Computed values

1. Ag<sub>3</sub>Pt<sub>2</sub>Y (Imm2, #44): MACE-MPA-0 (machine-learned potential) bulk modulus 117 GPa
2. Mg<sub>6</sub>O<sub>3</sub>SSe<sub>2</sub> (P1, #1): DFT (PBEsol) bulk modulus 61 GPa
3. GaHf<sub>3</sub> (Pm-3n, #223): r2SCAN meta-GGA bulk modulus 118 GPa
4. AgAl<sub>3</sub>Sb<sub>2</sub>Te<sub>2</sub> (P-4m2, #115): PET-MAD-S 1.6 (machine-learned potential) bulk modulus 47 GPa